Computed values

Calculations on the reaction WO(C6H6)* → W(C6H6)* + O* on W(110) with rev-vdW-DF2 (remark: the barrier may be far too high, as the path may not begin at the reactant's lowest pose) yield a W-O bond length in the transition state (breaking bond) of 2.87 angstrom, a ν_imag of the transition state (magnitude, slab frozen) of 261 1/cm, a Q_ads^TS (Bader, net) of -2.25 e and a zero-point vibrational energy correction to the forward reaction barrier of -0.04 eV.